Simulation summary

zinc-blende GaAs in F-43m, +3% shear strain between [110] and [001] / DFT (LDA) / frequency of the lowest Γ-point optical mode (negative values denote imaginary frequencies): 269.0 cm-1
TaW2MoS8 in P3m1 / optB88-vdW / D(E) averaged from about 0.4 eV below to about 0.4 eV above E$_F$: 0.176 states/eV per atom